DFT results

With DFT-PBEsol, we obtain for the (11-20) surface plane of NiAl (No. 166) (8.1 Å thick film) a density of electronic states g(E) within roughly 0.2 eV on either side of the Fermi level of 0.603 states/eV per atom.

Calculations on the (001) surface plane of bcc In (9.5 Å thick film) with revPBE yield a density of electronic states g(E) within roughly 0.2 eV on either side of the Fermi level of 0.452 states/eV per atom.

With DFT (LDA), we obtain for the (100) surface plane of ScIrSi3 (No. 107) (8.1 Å thick film) a density of electronic states g(E) within roughly 0.2 eV on either side of the Fermi level of 0.416 states/eV per atom.

Calculations on the (110) surface of NiW (P4/mmm) (9.4 Å film) with DFT-PBEsol yield a density of electronic states g(E) within roughly 0.2 eV on either side of the Fermi level of 0.901 states/eV per atom.

With DFT-PBEsol, we obtain for the (11-20) surface of TaNbN2 (P-6m2) (8.9 Å film) a density of electronic states g(E) within roughly 0.2 eV on either side of the Fermi level of 0.365 states/eV per atom.

With DFT-r2SCAN, we obtain for a sheet of ZrMoSe2Te2 (Pm) (1 layer) a density of electronic states g(E) within roughly 0.2 eV on either side of the Fermi level of 0.501 states/eV per atom.

Calculations on a (010) film of LaNiC2 (about 9 Å thick (on the ordered crystal's own axes)) with DFT-PBEsol yield a density of electronic states g(E) within roughly 0.2 eV on either side of the Fermi level of 0.478 states/eV per atom.

With rev-vdW-DF2, we obtain for W2MoSi6 (No. 69) (remark: doubtful) a density of electronic states g(E) within roughly 0.2 eV on either side of the Fermi level of 0.080 states/eV per atom.

Calculations on CrNbS4 (No. 8) with PBE+D3(BJ) yield a density of electronic states g(E) within roughly 0.2 eV on either side of the Fermi level of 0.497 states/eV per atom, a spin polarization around the Fermi energy of -33.18 % and a maximum atom-resolved spin moment of 0.414 Bohr magnetons.

With DFT (LDA), we obtain for the (010) surface plane of ordered TaAs0.5P0.5 (No. 44) (5.1 Å thick film) a density of electronic states g(E) within roughly 0.2 eV on either side of the Fermi level of 0.811 states/eV per atom.

Calculations on the (010) surface plane of orthorhombic PtSi (9.1 Å thick film) with DFT (LDA) yield a density of electronic states g(E) within roughly 0.2 eV on either side of the Fermi level of 0.371 states/eV per atom.

With revPBE, we obtain for rutile MoO2 a density of electronic states g(E) within roughly 0.2 eV on either side of the Fermi level of 0.297 states/eV per atom.

Calculations on the (100) surface plane of PtNiGeSi (No. 31) (5.3 Å thick film) with PW91 yield a density of electronic states g(E) within roughly 0.2 eV on either side of the Fermi level of 0.455 states/eV per atom.

With PBE+D3(BJ), we obtain for NaAlGe (No. 129) a density of electronic states g(E) within roughly 0.2 eV on either side of the Fermi level of 0.146 states/eV per atom.

With DFT (LDA), we obtain for the (110) surface plane of Nb2RuPt (No. 123) (4.0 Å thick film) (remark: doubtful) a density of electronic states g(E) within roughly 0.2 eV on either side of the Fermi level of 1.083 states/eV per atom.

Calculations on the (11-20) surface plane of CdMnSSe (No. 160) (5.7 Å thick film) with DFT-PBEsol (remark: not the ground state) yield a density of electronic states g(E) within roughly 0.2 eV on either side of the Fermi level of 0.378 states/eV per atom, a spin polarization around the Fermi energy of -10.07 % and a maximum atom-resolved spin moment of 4.030 Bohr magnetons.